DFT results

rev-vdW-DF2 gives the reaction MoH2Cp2* → MoHCp2* + H* on Mo(110) precovered with 11.4 NH per nm² (1.75 nm² cell) a breaking Mo-H bond distance at the TS of 2.48 Å, a magnitude of the imaginary frequency at the transition state in the rigid-slab approximation of 160 cm-1, a q_ads(TS), net Bader charge of -0.88 e and a zero-point energy contribution to the forward activation barrier of -0.15 eV.